DFT results

When Ag4In (#166) is calculated with PET-OMat-S (machine-learned potential), the formation energy from the elements is 0.02 eV per atom.
When Ag7In2Ga2Sn (#65) is calculated with PBEsol, the mean density of states in a window of roughly ±0.4 eV centred on EF is 0.312 states/eV per atom.
We ran PBEsol+D3(BJ) on a sheet of InGaS3 (Cmc21) (1 layer) and found that its conduction band minimum below the vacuum level is 4.47 eV.
We ran HSE06 on ordered Pb4SnS4Te0.5Se0.5 (#38) and found that its calculated band gap is 0.96 eV.
When ScTi2Sb (Cmcm) is calculated with PBEsol, the formation energy from the elements is -0.60 eV per atom.
When a lanthanum substitutional on yttrium (La_Y) in YCuSe2 (#14) (1 out of 8) is calculated with r2SCAN, the substitution energy is -0.39 eV.
When a neutral magnesium-site vacancy (V_Mg) (site 6 of 7) in Mg14GaSn (#38) (supercell size: 32 atoms) is calculated with PBEsol, the mean density of states in a window of roughly ±0.4 eV centred on EF is 0.393 states/eV per atom.
When Sr2TiAlO6 (#225) is calculated with r²SCAN+rVV10, the mean density of states in a window of roughly ±0.4 eV centred on EF is 0.457 states/eV per atom.
We ran MACE-MPA-0 (machine-learned potential) on Fe5Ni (#12) (remark: not the ground state) and found that its min. optical phonon freq. at Γ (imag. as negative) is 106.2 cm^-1.
We ran WC on TiFeH (#51) and found that its mean density of states in a window of roughly ±0.4 eV centred on EF is 0.626 states/eV per atom.
When a neutral In vacancy (12-fold site) in LaRuIn5 (P4/mmm) (28-atom cell) is calculated with HSE06, the mean density of states in a window of roughly ±0.4 eV centred on EF is 0.451 states/eV per atom.
We ran HSE06 on ordered In0.5Al0.5N (#6) and found that its calculated widest DOS gap near the Fermi level EF is 2.237 eV and its calculated HOMO-LUMO gap is 2.237 eV. Measurements on In0.5Al0.5N (alloy, wurtzite, P63mc) find an optical gap of 2.56 eV (film, sputtered on sapphire, degenerate n-type 10^20-10^21 cm-3, Burstein-Moss shifted).
When the (11-20) facet of MgLaSc2Pd4 (#166) (film thickness 4.6 Å) is calculated with r2SCAN, the WF is 3.11 eV.
When a neutral bromine-site vacancy (V_Br) (2-fold site) in SnBr2 (#62) (supercell size: 24 atoms) is calculated with LDA, the net μ_spin per cell is 1 Bohr magnetons and the max. atomic spin moment ms is 0.118 Bohr magnetons.
We ran HSE06 on a tin substitutional on antimony (Sn_Sb) (site 4 of 6) in a sheet of Sb2SSeTe (1 out of 18) and found that its calculated HOMO-LUMO gap is 0.000 eV.
We ran HSE06 on a titanium substitutional on zinc (Ti_Zn) (site 2 of 3) in Zn3Mo2O9 (#11) (1 out of 6) and found that its calculated widest DOS gap near the Fermi level EF is 2.701 eV, its calculated HOMO-LUMO gap is 0.288 eV, its net μ_spin per cell is 2 Bohr magnetons and its max. atomic spin moment ms is 0.800 Bohr magnetons.
We ran HSE12 on a freestanding sheet of Mg2SeI2 (#166) (number of layers: 1) and found that its calculated Eg^dir is 4.337 eV.
We ran vdW-DF on a neutral tin-on-platinum antisite defect (Sn_Pt) in Sn3Pt2S10 (#164) (45-atom host supercell, chemical potentials taken from the elemental phases) (remark: doubtful: it includes the strain energy of another functional's geometry) and found that its formation enthalpy is -0.14 eV.
When KLi2LuSb2 (#164) is calculated with PBEsol, the hole effective mass (harmonic mean over directions) is 0.358 m0, the isotropic shear modulus μ (Hill approximation) is 21.47 GPa, the E_VRH is 51.25 GPa, the elastic stiffness c11 is 75.17 GPa and the elastic stiffness c12 is 8.32 GPa.
When CaMg6Cu6 (C2/m) is calculated with r2SCAN, the mean density of states in a window of roughly ±0.4 eV centred on EF is 0.391 states/eV per atom.
When Sn3S4Se2 (#156) is calculated with r²SCAN+D3(BJ)-ATM, the formation energy from the elements is -0.53 eV per atom.
We ran PBEsol on ordered Mg0.5Zn0.5GaAlO4 (#44) and found that its average volume per atom is 10.0 Å^3/atom.
We ran vdW-DF-cx on Mn2Ga2Si (#164) and found that its calculated band gap is 0.00 eV.
We ran HSE06 on MnIrCl6 (#5) and found that its magnetic moment per atom is 0.50 μB/atom.
When a zirconium substitutional on hafnium (Zr_Hf) (site 1 of 4) in TiHf4NbC6 (#156) (1 out of 16) is calculated with r2SCAN, the mean density of states in a window of roughly ±0.4 eV centred on EF is 0.189 states/eV per atom.
When Ta2Pd3 (#139) is calculated with HSE06, the mean density of states in a window of roughly ±0.4 eV centred on EF is 0.523 states/eV per atom.
When ordered RuGe0.5Si0.5 (#225) is calculated with PBEsol, the average volume per atom is 12.9 Å^3/atom.
We ran rMS-RPBEl on NaLiTiTeO6 (R3) and found that its hole effective mass (harmonic mean over directions) is 3.919 m0.
We ran vdW-DF-cx on CuB2SnO6 (#2) and found that its max. atomic spin moment ms is 0.620 Bohr magnetons.
When ordered PtS0.2Se1.8 (#156) is calculated with rVV10 (remark: doubtful), the mean density of states in a window of roughly ±0.4 eV centred on EF is 0.296 states/eV per atom.
When the (11-20) facet of BaMnP2S8 (#147) (film thickness 8.7 Å) is calculated with LDA (remark: doubtful), the magnetic moment per atom is 0.28 μB/atom.
When a neutral gallium-site vacancy (V_Ga) (site 1 of 2) in ordered Ga0.4Al0.6P0.4Sb0.6 (#160) (supercell size: 40 atoms) is calculated with PBEsol (remark: doubtful), the net μ_spin per cell is 0.255 Bohr magnetons and the max. atomic spin moment ms is 0.063 Bohr magnetons.